DFT results

GeSiW in I4mm, no. 107 | HSE06 hybrid DFT | softest optical mode frequency at q = 0 (negative if unstable): 184.6 cm⁻¹
Ga5As2Sb3 in Imm2 | DFT (PBEsol) | softest optical mode frequency at q = 0 (negative if unstable): 47.84 cm⁻¹
N$_8$Si$_3$Zr$_3$ in R-3m, no. 166 | MACE-MPA-0 (machine-learned potential) | softest optical mode frequency at q = 0 (negative if unstable): 108.0 cm⁻¹
AgCaO$_4$P in I-4, no. 82 | MACE-MPA-0 (machine-learned potential) | softest optical mode frequency at q = 0 (negative if unstable): 57.41 cm⁻¹
ordered Cs$_{0.5}$Rb$_{0.5}$S in Imm2, no. 44 | DFT-LDA | softest optical mode frequency at q = 0 (negative if unstable): 58.15 cm⁻¹
CoPtCu in P4/nmm | DFT (PBEsol) | softest optical mode frequency at q = 0 (negative if unstable): 73.11 cm⁻¹
germanium(II) oxide in Pmn2$_1$, no. 31 | r²SCAN+rVV10 | softest optical mode frequency at q = 0 (negative if unstable): 108.5 cm⁻¹
Ba$_2$BrP in R-3m, no. 166 | DFT (PBEsol) | softest optical mode frequency at q = 0 (negative if unstable): 67.09 cm⁻¹ | directionally averaged lattice thermal conductivity κ$_L$ at 300 K: 1.945 W/(m K) | lattice thermal conductivity perpendicular to the c axis at 300 K: 2.369 W/(m K) | lattice thermal conductivity κ$_L$ along c at 300 K: 1.098 W/(m K) | mean κ$_{lat}$ of the monoisotopic crystal at T = 300 K: 1.955 W/(m K)